DFT results

At the DFT-r2SCAN level, ordered ScMg<sub>0.25</sub>Zn<sub>0.75</sub> (No. 166) (remark: metallic, and in good metals electrons carry most of the heat) shows an electronic thermal conductivity by Wiedemann Franz at 300 K of 22 W/(m K), a bulk over shear modulus of 1.65, a longitudinal sound speed of 5.55 km/s, a transverse sound speed of 3.21 km/s, a mean sound speed of 3.56 km/s, a Debye temperature of 394 K and a minimum lattice thermal conductivity of 0.92 W/(m K).

At the DFT-r2SCAN level, Sr<sub>6</sub>MgGa<sub>2</sub> (No. 71) shows an energy of formation of -0.22 eV/atom.

At the r2SCAN+rVV10 level, SmHCl<sub>2</sub> (No. 160) shows an electron mass (in the ab plane) of 0.98 m_e and an electron mass (along c) of 4.0 m_e.

According to DFT-r2SCAN, Zr<sub>5</sub>AlSb<sub>3</sub> (No. 193) has a mean Bader basin volume (Zr) of 16.8 Å³, a mean Bader basin volume (Al) of 19.4 Å³ and a mean Bader basin volume (Sb) of 29.2 Å³.

According to DFT-r2SCAN, TiCoRhAl (F-43m) (remark: metallic, and in good metals electrons carry most of the heat) has a bulk over shear modulus of 1.88, a longitudinal sound speed of 6.65 km/s, a transverse sound speed of 3.71 km/s, a mean sound speed of 4.13 km/s, a Debye temperature of 519 K and a minimum lattice thermal conductivity of 1.4 W/(m K).

At the r2SCAN + SOC level, C<sub>19</sub>H<sub>19</sub>NS (No. 4) shows a valence spin splitting of 0.00 meV and a conduction spin splitting of 0.00 meV.

According to r2SCAN+rVV10, tellurium (No. 221) has an absorption of a small sphere in water (400 to 700 nm) of 1.4 μm²/μm³ and an absorption of a small sphere in water (700 to 1350 nm) of 0.24 μm²/μm³.

According to DFT-r2SCAN, TmPtIn (No. 189) has a volume of 20.9 Å³/atom.

At the DFT-r2SCAN level, SrLa<sub>3</sub>Rh<sub>4</sub>O<sub>12</sub> (No. 6) shows an electrons per atom (filled shells, La 5d) of 1.1, a band centre from the Fermi level (filled shells, La 5d) of -4.12 eV, an electrons per atom (filled shells, La 4f) of 0.2, a band centre from the Fermi level (filled shells, La 4f) of -2.87 eV, an electrons per atom (filled shells, Rh 4d) of 7.2 and a band centre from the Fermi level (filled shells, Rh 4d) of -2.81 eV.

According to DFT-r2SCAN, Zr<sub>2</sub>NbB<sub>6</sub> (No. 191) has a permittivity at 633 nm (ε1) of 1.9 and a permittivity at 633 nm (ε2) of 17.

At the DFT-r2SCAN level, K<sub>6</sub>InF<sub>12</sub> (No. 148) shows a mean electron mass of 14.00 m_e.

At the r2SCAN+U level, Ni3PoO6 (R3) shows a field gradient Vzz (Po) of 3.19 ×10²¹ V/m² and a field gradient's asymmetry (Po) of 0.00.

According to DFT-r2SCAN, Ca4RhAu (P4/mmm) has an electrons per atom (filled shells, Rh 4d) of 9.1, a band centre from the Fermi level (filled shells, Rh 4d) of -1.68 eV, an electrons per atom (filled shells, Au 5d) of 9.9 and a band centre from the Fermi level (filled shells, Au 5d) of -4.98 eV.

At the DFT-r2SCAN level, YScZr<sub>2</sub>As<sub>4</sub> (No. 10) shows an electrons per atom (filled shells, Y 4d) of 2.2, an electrons per atom (filled shells, Sc 3d) of 1.8, a band centre from the Fermi level (filled shells, Sc 3d) of -2.95 eV, an electrons per atom (filled shells, Zr 4d) of 2.9, a band centre from the Fermi level (filled shells, Zr 4d) of -3.24 eV and an electrons per atom (filled shells, As 4s) of 1.5.

According to DFT-r2SCAN, Ca5IrAu2 (Pbam) has a states at the Fermi level per eV per atom of its element (Ca 3d) of 0.27, a states at the Fermi level per eV per atom of its element (Ir 5d) of 0.16 and a states at the Fermi level per eV per atom of its element (Au 5d) of 0.021.

According to DFT-r2SCAN, YNiAl (No. 62) has a field gradient Vzz (Y) of 5.68 ×10²¹ V/m², a field gradient's asymmetry (Y) of 0.07, a field gradient Vzz (Ni) of 5.84 ×10²¹ V/m², a field gradient's asymmetry (Ni) of 0.71, a quadrupole coupling size (Ni) of 22.9 MHz and a highest NQR line (Ni) of 12.3 MHz.